Q: What does PBEsol give for a sheet of VSn2S6 (+1% biaxial strain in its plane)?
A: The workfunction is 6.03 eV.